Computed values

r2SCAN meta-GGA gives a S–Cu defect pair (S_O–Cu_i) in baddeleyite-type HfO2 (charge +1, on the O site with 3 Hf at 2.04 to 2.14 Å, atom: S with 1 Cu at 2.20 Å, 5 Hf at 2.41 to 3.16 Å and 5 O at 2.66 to 2.85 Å, part of the defect) a net Bader charge on S in the ground state of -1.04 e.